DFT results

1. CaPtPdGa2 (space group I-4m2, No. 119): r²SCAN density of states N(E) averaged over approximately EF ± 0.4 eV 0.463 states/eV per atom
2. MnFePt2Ni4 (space group Pmm2, No. 25), neutral nickel vacancy (V(Ni)) (site 4 of 4), 32-atom supercell, elemental reference states: r2SCAN+rVV10 (remark: doubtful: it includes the strain energy of another functional's geometry) ΔEf 2.12 eV
3. PtAg2 (10-11) (space group P-3m1, No. 164), 9.2 Å thick: HISS calculated E_gap 0.00 eV
4. alpha-cristobalite germania (space group P41212, No. 92), germanium-site cobalt (Co(Ge)), 1 in every 8 substituted: r²SCAN calculated maximum gap around the Fermi energy 1.520 eV, calculated E_gap (HOMO-LUMO) 1.520 eV; vs lab value: undoped GeO2 (rutile, P42/mnm): band gap 4.68 eV
5. Ca2AgIn (space group Fm-3m), Pt substituting for Ag, 1 in 8: HSE density of states N(E) averaged over approximately EF ± 0.4 eV 0.523 states/eV per atom
6. cubic zinc peroxide, zinc-site iridium (Ir(Zn)), 1 in every 8 substituted: AM05 total magnetization of the cell 0.996 μ_B, maximum site-projected spin moment 0.074 μ_B
7. Rb2VF2Cl4 (110) (space group C2/m, No. 12), 16.8 Å thick: r²SCAN maximum site-projected spin moment 0.800 μ_B
8. β-vanadium(V) oxide, vanadium-site nickel (Ni(V)) (4-fold site), 1 in every 8 substituted: r2SCAN+D3(BJ) lattice parameter along the a axis 6.175 Å, b-axis lattice constant 3.563 Å, mean distance between the dopant and its 4 nearest neighbours 1.826 Å, relative change in mean atomic volume -0.758 %
9. TiTaAl4 (space group I-4m2), Ga substituting for Al (next to 8 Al and 4 Ti), 1 in 16: r²SCAN density of states N(E) averaged over approximately EF ± 0.4 eV 0.455 states/eV per atom
10. cinnabar-type cadmium telluride, cadmium-site bismuth (Bi(Cd)), 1 in every 12 substituted: HSE (remark: doubtful: it includes the strain energy of another functional's geometry) ΔE_sub 2.23 eV
11. Ti3Cu2Ga (110) (space group P4/mmm, No. 123), 7.9 Å thick: DFT-LDA WF 4.10 eV
12. Ni2AgAl3 (space group P4/mmm, No. 123), neutral nitrogen interstitial (N(i)), supercell size: 24 atoms: GGA-PBEsol density of states N(E) averaged over approximately EF ± 0.4 eV 0.373 states/eV per atom
13. delta-AuSn (space group P63/mmc, No. 194), gold-site molybdenum (Mo(Au)), 1 in every 16 substituted: r²SCAN lattice parameter along the a axis 4.327 Å, c lattice constant 5.629 Å, mean distance between the dopant and its 8 nearest neighbours 2.792 Å, relative change in mean atomic volume -0.827 %
14. TaNb3Ir2Al6 (space group P3m1, No. 156): PET-OMat-S (machine-learned potential) transverse acoustic velocity vT in polycrystalline form 3.272 km s⁻¹, ΘD (elastic) 432.2 K
15. LaSn, (001)-oriented film, ~13 Å thick: WC WF 2.87 eV
16. Sc3Mo4 (100) (space group I4/mmm, No. 139), 6.3 Å thick: HSE (remark: doubtful: it includes the strain energy of another functional's geometry) surface formation energy 2.23 J m-2
17. TiSn2PtS8 (space group P-3m1, No. 164), tin-site bismuth (Bi(Sn)), 1 in every 6 substituted: LAK (remark: doubtful: it includes the strain energy of another functional's geometry) ΔE_sub 1.89 eV
18. MgTaIrZn (110) (space group F-43m, No. 216), 17.7 Å thick: DFT-LDA (remark: doubtful: it includes the strain energy of another functional's geometry) surface formation energy 2.01 J m-2
19. Ir3PtGe4 (space group Pm, No. 6), germanium-site arsenic (As(Ge)) (next to 4 Ir and 2 Pt), 1 in every 16 substituted: BEEF-vdW density of states N(E) averaged over approximately EF ± 0.4 eV 0.318 states/eV per atom
20. UNiPt4 (space group F-43m, No. 216): r2SCAN-L density of states N(E) averaged over approximately EF ± 0.4 eV 1.678 states/eV per atom
21. BaSe2S (space group P-421m, No. 113): GGA-PBEsol bulk elastic modulus 36 GPa
22. A15 V3Sn, tin-site palladium (Pd(Sn)), 1 in every 8 substituted: GGA-PBEsol ΔE_sub 0.10 eV
23. NbWCo6 (space group P-6m2), neutral Co vacancy (site 2 of 2), 24-atom cell: GGA-PBEsol mean outward displacement of first-shell atoms from the defect site -0.016 Å, maximum atomic displacement in the host lattice 0.116 Å
24. Ti2IrO5 (space group C2/m): GGA-PBEsol density of states N(E) averaged over approximately EF ± 0.4 eV 0.313 states/eV per atom, spin polarisation near the Fermi level 1.77 %, maximum site-projected spin moment 0.115 μ_B